{"compound": "cubic Co4 Ge4 Nb3 Ta1", "space_group": "P-43m, #215", "method": "LDA", "E_form [eV per atom]": -0.6}
{"compound": "rhombohedral Br6 Cd2 In1 Na1", "space_group": "R3, #146", "method": "MACE-MPA-0 (machine-learned potential)", "E_form [eV per atom]": -1.1}